Simulation summary

At the Boltzmann transport at a constant relaxation time (r²SCAN's bands fitted to HSE06's, with spin-orbit coupling) level, AgCuB2Se4 [I-4] (temperature: 900, bands: hse06, doping: 19) shows a S (n_e = 10¹⁹ cm⁻³, T = 900 K, constant τ) of -419 μV K⁻¹, an electron conductivity effective mass at 900 K and a carrier concentration of 10¹⁹ cm⁻³ of 0.53 m_0, a N_v*K* (n-type, 10¹⁹ cm⁻³, 900 K) of 2.1, a maximum n-type power factor at 900 K (τ = 10 fs) of 76.7 μW/(cm K²), a peak thermoelectric power factor (PF) for electrons along the most favorable axis at 900 K with a constant relaxation time of 10 fs of 79.1 μW/(cm K²) and a peak σS² along the most favorable axis relative to σS² along the least favorable axis at equal n-type doping (900 K) of 1.0.
At the Boltzmann transport at a constant relaxation time (r²SCAN's bands fitted to HSE06's, with spin-orbit coupling) level, Ca7Sn2Bi2 [R-3m] (temperature: 900, bands: hse06, doping: 19) shows a S (n_e = 10¹⁹ cm⁻³, T = 900 K, constant τ) of -453 μV K⁻¹, an electron conductivity effective mass at 900 K and a carrier concentration of 10¹⁹ cm⁻³ of 0.92 m_0, a N_v*K* (n-type, 10¹⁹ cm⁻³, 900 K) of 1.5, a maximum n-type power factor at 900 K (τ = 10 fs) of 24.7 μW/(cm K²), a peak thermoelectric power factor (PF) for electrons along the most favorable axis at 900 K with a constant relaxation time of 10 fs of 36.5 μW/(cm K²) and a peak σS² along the most favorable axis relative to σS² along the least favorable axis at equal n-type doping (900 K) of 26.2.